DFT results

When a surface Al atom (bonded to 6 Ru and 3 Al, and to C and Co of the adsorbate; 0.1 Å below the adsorbate-free surface's top heavy atom) beside reacted Co(CO)3(NO) (split into C2CoNO3 (on Al and Ru) and CO (on Ru)) on bare (110) face of RuAl (adsorbed at a surface density of 1.00 × 10¹⁴ per cm²) is calculated with r2SCAN ΔSCF on r2SCAN+rVV10 geometries (remark: its lab check passed, but had no case like this; its calibration, in a metal, may not carry over; other products may be lower), the aluminum 2p3/2 electron binding energy below the Fermi level after calibration against a single experimental peak is 72.02 eV. We ran r2SCAN ΔSCF on r2SCAN+rVV10 geometries on an Al atom (bonded to H and 2 C, and to O of the surface) of intact adsorbed AlHMe2 on amorphous SiO2 surface with OH at an areal density of 4.1 nm⁻² (adsorbed at a surface density of 0.69 × 10¹⁴ per cm²) (remark: its lab check passed, but had no case like this; one small patch, and a learned potential made the glass; the surface is metastable, as it has a lower form; its calibration, in a metal, may not carry over; at best metastable, as a reacted form is lower) and found that its Al 2p3/2 binding energy (referenced to the vacuum level of the adsorbate-free surface, calibrated to one measured line) is 78.17 eV. When a surface Al atom (bonded to 5 O; 1.5 Å below the adsorbate-free surface's top heavy atom; one of 2 alike) beside the adsorbed product of the step HfCl3* → HfCl2* + Cl* (earlier: HfCl4 dissociates at its bond to Cl) on pristine α-Al2O3(0001) (adsorbed at a surface density of 0.73 × 10¹⁴ per cm²) is calculated with r2SCAN ΔSCF on r2SCAN+rVV10 geometries (remark: its lab check passed, but had no case like this; its calibration, in a metal, may not carry over; the product may have lower forms), the Al 2p3/2 binding energy (referenced to the vacuum level of the adsorbate-free surface, calibrated to one measured line) is 78.89 eV. We ran PBEsol ΔSCF on r2SCAN+rVV10 geometries on an Al atom (in C2H6Al; bonded to 2 C, and to 2 Si of the surface) of reacted AlMe3 (split into C2H6Al (on Si) and CH3 (on Si)) on pristine p(2×2)-reconstructed Si(100) with buckled dimers (adsorbed at a surface density of 0.85 × 10¹⁴ per cm²) (remark: its lab check passed, but had no case like this; its calibration, in a metal, may not carry over; other products may be lower) and found that its Al 2p3/2 binding energy (referenced to the vacuum level of the adsorbate-free surface, calibrated to one measured line) is 77.27 eV. When a surface Al atom (bonded to 6 Ni and 4 Al, and to Br of the adsorbate; level with the adsorbate-free surface's top heavy atom) beside reacted HBr (split into Br (on Al and Ni) and H (on Ni)) on bare (110) face of NiAl (adsorbed at a surface density of 1.08 × 10¹⁴ per cm²) is calculated with r2SCAN ΔSCF on r2SCAN+rVV10 geometries (remark: its lab check passed, but had no case like this; its calibration, in a metal, may not carry over; other products may be lower), the aluminum 2p3/2 electron binding energy below the Fermi level after calibration against a single experimental peak is 72.83 eV. We ran PBEsol ΔSCF on r2SCAN+rVV10 geometries on an Al atom (bonded to 3 O) of gaseous triisopropoxoaluminium (Al(OiPr)3) (free gas-phase molecule) (remark: its lab check passed, but lacked some of these elements; its calibration, in a metal, may not carry over) and found that its aluminum 2p3/2 ionisation energy referred to the vacuum level and calibrated against one measured line is 79.72 eV. We ran r2SCAN ΔSCF on r2SCAN+rVV10 geometries on a surface Al atom (bonded to 9 Al, and to C of the adsorbate; 0.2 Å above the adsorbate-free surface's top heavy atom) beside intact adsorbed acetic acid on bare Al(111) (coverage 0.91 per nm²) (remark: its lab check passed, but had no case like this) and found that its aluminum 2p3/2 electron binding energy below the Fermi level after calibration against a single experimental peak is 72.57 eV, its Al 2p3/2 relative binding energy (substrate line set to zero) is -0.08 eV, its initial-state component of the Al 2p3/2 binding energy shift with respect to the substrate line is -0.15 eV and its final-state relaxation term in BE(Al 2p3/2) − BE(substrate Al 2p3/2) is 0.07 eV. When an Al atom (bonded to 3 H and N) of gaseous (ethyldimethylamine)trihydridoaluminium (AlH3(NEtMe2)) (free gas-phase molecule) is calculated with HSE06 ΔSCF on r2SCAN+rVV10 geometries (remark: its lab check passed, but lacked some of these elements; its calibration, in a metal, may not carry over), the aluminum 2p3/2 ionisation energy referred to the vacuum level and calibrated against one measured line is 78.35 eV.